{"formula": "PbAl", "sg": "P4/mmm, No. 123", "xc": "GGA-PBE", "remark": "doubtful: the cell and its end members may not have kept one structure", "ΔE_mix vs. Fm-3m Pb and Fm-3m Al [meV per atom]": 282.9}
{"formula": "Pb3Al", "sg": "Pm-3m, No. 221", "xc": "GGA-PBE", "remark": "doubtful: the cell and its end members may not have kept one structure", "ΔE_mix vs. Fm-3m Pb and Fm-3m Al [meV per atom]": 181.1}